CCSD(T)//ωB97X-D3(BJ) run on gaseous CaH, name: calcium monohydride (remark: not checked against measurements) finished: VIE = 5.68 eV, adiabatic ionization energy (AIE) = 5.66 eV, EA (vertical) = 0.89 eV, adiabatic electron affinity (EA_a) = 0.94 eV, anion VDE = 0.95 eV
r2SCAN meta-GGA run on amorphous In-Ga-Zn-O (In:Ga:Zn = 1:1:4), O atom (bonded to 1 In, 1 Ga and 2 Zn; 2.81 Å from the defect) at an O vacancy holding one H (charge +1; as H on metal; the missing O was bonded to 1 In and 2 Zn; nearest metals Zn at 1.8 Å, In at 2.0 Å, Zn at 3.0 Å, Zn at 3.1 Å and Ga at 3.1 Å) (remark: such values missed their lab check; a learned potential made the glass) finished: nuclear quadrupole coupling constant C_Q of ¹⁷O = 2.90 MHz, electric field gradient asymmetry parameter = 0.70
ωB97M-V//r2SCAN+rVV10 run on MoO₂Cl₂ adsorbate on the clean (110) face of rutile-structured TiO₂, molecular adsorption, coverage 0.87 nm⁻² (remark: not checked against measurements; depends on the slab's thickness; at best metastable, as a reacted form is lower in r2SCAN+rVV10) finished: energy of adsorption, negative when adsorption is favorable = -1.39 eV
r2SCAN+rVV10 run on Si₄O₅N₂ glass, one NH3 molecule, site of lowest insertion energy in one supercell, nearest atom of the unperturbed glass 2.32 Å from its center, tightest contact N–Si 2.01 Å, thermal motion neglected (remark: a learned potential made the glass) finished: 7th highest harmonic eigenfrequency of the guest with the glass immobilised = 800 cm-1, 8th highest harmonic eigenfrequency of the guest with the glass immobilised = 760 cm-1, 9th highest harmonic eigenfrequency of the guest with the glass immobilised = 370 cm-1, 10th highest harmonic eigenfrequency of the guest with the glass immobilised = 250 cm-1, 11th highest harmonic eigenfrequency of the guest with the glass immobilised = 200 cm-1, 12th highest harmonic eigenfrequency of the guest with the glass immobilised = 180 cm-1
r2SCAN meta-GGA run on amorphous In-Ga-Zn oxide (In:Ga:Zn = 1:3:2), O atom (bonded to 3 Ga; 2.92 Å from the defect) at interstitial H (charge -1; as a hydroxyl; nearest metals Ga at 2.5 Å, Zn at 2.5 Å, Ga at 2.6 Å, In at 3.0 Å and Zn at 3.4 Å) (remark: not checked against measurements; a learned potential made the glass; metals trap two of the electrons, and in HSE06 such forms are almost never as stable as charge +1; without the cell's charged background, about 0.2 eV higher per unit of positive charge; with the core hole its sign may differ) finished: initial-state O 1s binding energy relative to the average for oxygen in the defect-free film = 0.28 eV, initial-state O 1s core-level binding energy shift relative to the same atom in the defect-free structure = -0.28 eV
transition-state theory on optB88-vdW//r2SCAN+rVV10 run on clean Ru(0001) surface, reaction [C2F3O2]* + Hf(NMe2)4 → NMe2* + [C2F3O2]Hf(NMe2)3* (Hf(NMe2)4 = tetrakis(dimethylamido)hafnium) at a full inhibitor layer of CF3COOH (bound by CF3COOH → C2O2F3* + ½ H2; 6.3 per nm²), supercell area 1.57 nm², p_gas = 10 Pa (remark: not checked against measurements; from a constrained structure, not a true saddle; its electronic state is in doubt; the adsorbed precursor is ionized, so this holds only at about one per cell; the final products' energy is unknown; with estimated vibrations) finished: log₁₀ of the net reaction rate per surface site (s⁻¹) at 150 °C, side reactions ignored = -68.4, log₁₀ of the net reaction rate per surface site (s⁻¹) at 250 °C, side reactions ignored = -56.6, log₁₀ of the net reaction rate per surface site (s⁻¹) at 350 °C, side reactions ignored = -48.6
HSE06 on r2SCAN geometries run on amorphous InGaZnO4 of low density (4.75 g/cm³), O atom (of a hydroxyl; neighbours Zn at 2.00 Å (which has 4 O), Ga at 2.17 Å (5 O), In at 2.17 Å (5 O); H at 0.977 Å; 0.98 Å from the defect) at interstitial H (charge -1; as a hydroxyl; nearest metals Zn at 2.3 Å, In at 2.6 Å, In at 2.7 Å, In at 2.8 Å and Ga at 2.9 Å) (remark: such values missed their lab check; a learned potential made the glass; metals trap two of the electrons, and in HSE06 such forms are almost never as stable as charge +1; includes a lasting rearrangement of the glass) finished: nuclear quadrupole coupling constant C_Q of ¹⁷O = -6.28 MHz, electric field gradient asymmetry parameter = 0.32
HISS run on monoclinic HfO₂ [P2₁/c], C_O center, O site, CN = 4 (Hf), d_avg = 2.20 Å, M = 1 μB (q = -1), 0 μB (q = -2) (remark: one charge is never the lowest (negative U); the host also self-traps holes; from an extrapolated curve; such barriers missed their lab check, and real ones can be far lower) finished: classical barrier to hole trapping by the defect in charge state -2, from configuration-coordinate curves = 1.91 eV